Ga vacancy with added 2 H near the interface of amorphous SiO2 on amorphous InGaZnO4, 2.6 Å into the amorphous InGaZnO4 from interface 1 by r²SCAN (remark: one site in one model; this method missed its lab check) -> oxygen-hydrogen bond length, charge state +1 0.974 angstrom, harmonic-approximation O-H stretch wavenumber ν̃ at q = +1 3592 cm⁻¹, anharmonic ν̃(O–H) stretch, charge state +1 3382 cm⁻¹, harmonic O–D stretching frequency, charge state +1 2615 cm⁻¹, anharmonic O–D stretching-mode wavenumber (q = +1) 2504 cm⁻¹
Ti substituting for Zn, with H added, near the a-Al2O3/a-InGaZn4O7 interface, 2.3 Å into the amorphous InGaZn4O7 from interface 1 by r²SCAN (remark: one site in one model; this method missed its lab check) -> oxygen-hydrogen bond length, charge state +3 0.968 angstrom, harmonic-approximation O-H stretch wavenumber ν̃ at q = +3 3715 cm⁻¹, anharmonic ν̃(O–H) stretch, charge state +3 3534 cm⁻¹, harmonic O–D stretching frequency, charge state +3 2704 cm⁻¹, anharmonic O–D stretching-mode wavenumber (q = +3) 2608 cm⁻¹
Cu on Ga's site with added H near the interface of amorphous Al2O3 on amorphous InGaZnO4, 1.9 Å into the amorphous InGaZnO4 from interface 1 by r²SCAN (remark: one site in one model; this method missed its lab check) -> oxygen-hydrogen bond length, charge state 0 0.983 angstrom, harmonic-approximation O-H stretch wavenumber ν̃ at q = 0 3371 cm⁻¹, anharmonic ν̃(O–H) stretch, charge state 0 3085 cm⁻¹, harmonic O–D stretching frequency, charge state 0 2454 cm⁻¹, anharmonic O–D stretching-mode wavenumber (q = 0) 2304 cm⁻¹
W substituting for In, with H added, near the a-Al2O3/a-In3GaZn2O8 interface, 0.3 Å into the amorphous In3GaZn2O8 from interface 1 by r²SCAN (remark: one site in one model; this method missed its lab check) -> oxygen-hydrogen bond length, charge state +4 0.967 angstrom, harmonic-approximation O-H stretch wavenumber ν̃ at q = +4 3690 cm⁻¹, anharmonic ν̃(O–H) stretch, charge state +4 3494 cm⁻¹, harmonic O–D stretching frequency, charge state +4 2686 cm⁻¹, anharmonic O–D stretching-mode wavenumber (q = +4) 2582 cm⁻¹
Al substituting for In, with extra H, close to the interface of amorphous Al2O3 with bixbyite-type In2O3(001), 1.1 Å into the bixbyite In2O3 from interface 1 by r²SCAN (remark: one site in one model; this method missed its lab check) -> oxygen-hydrogen bond length, charge state +1 0.992 angstrom, harmonic-approximation O-H stretch wavenumber ν̃ at q = +1 3140 cm⁻¹, anharmonic ν̃(O–H) stretch, charge state +1 2781 cm⁻¹, harmonic O–D stretching frequency, charge state +1 2286 cm⁻¹, anharmonic O–D stretching-mode wavenumber (q = +1) 2099 cm⁻¹
H-decorated O vacancy near the interface of amorphous HfO2 on amorphous In3GaZn2O8, 1.2 Å into the amorphous In3GaZn2O8 from interface 1 by r²SCAN (remark: one site in one model; the passivant doesn't stay bonded at the defect; its depth differs with its charge; this method missed its lab check) -> oxygen-hydrogen bond length, charge state +3 0.969 angstrom, harmonic-approximation O-H stretch wavenumber ν̃ at q = +3 3704 cm⁻¹, anharmonic ν̃(O–H) stretch, charge state +3 3525 cm⁻¹, harmonic O–D stretching frequency, charge state +3 2697 cm⁻¹, anharmonic O–D stretching-mode wavenumber (q = +3) 2601 cm⁻¹
an O vacancy with added H near the interface of amorphous HfO2 on amorphous InGaZnO4, 5.7 Å into the amorphous HfO2 from interface 1 by r²SCAN (remark: one site in one model; the passivant doesn't stay bonded at the defect; this method missed its lab check) -> oxygen-hydrogen bond length, charge state +3 0.978 angstrom, harmonic-approximation O-H stretch wavenumber ν̃ at q = +3 3474 cm⁻¹, anharmonic ν̃(O–H) stretch, charge state +3 3209 cm⁻¹, harmonic O–D stretching frequency, charge state +3 2529 cm⁻¹, anharmonic O–D stretching-mode wavenumber (q = +3) 2390 cm⁻¹
O dangling bond (backed by one Si) with added H near the interface of SiO2 on Si(110), 5.8 Å into the amorphous SiO2 from interface 1 by r²SCAN (remark: one site in one model; this method missed its lab check) -> oxygen-hydrogen bond length, charge state 0 0.960 angstrom, harmonic-approximation O-H stretch wavenumber ν̃ at q = 0 3857 cm⁻¹, anharmonic ν̃(O–H) stretch, charge state 0 3689 cm⁻¹, harmonic O–D stretching frequency, charge state 0 2808 cm⁻¹, anharmonic O–D stretching-mode wavenumber (q = 0) 2718 cm⁻¹
an O vacancy with added H and F near the interface of amorphous HfO2 on amorphous InGa3Zn2O8, 0.2 Å into the amorphous HfO2 from interface 1 by r²SCAN (remark: one site in one model; this method missed its lab check) -> oxygen-hydrogen bond length, charge state +2 0.973 angstrom, harmonic-approximation O-H stretch wavenumber ν̃ at q = +2 3615 cm⁻¹, anharmonic ν̃(O–H) stretch, charge state +2 3419 cm⁻¹, harmonic O–D stretching frequency, charge state +2 2632 cm⁻¹, anharmonic O–D stretching-mode wavenumber (q = +2) 2528 cm⁻¹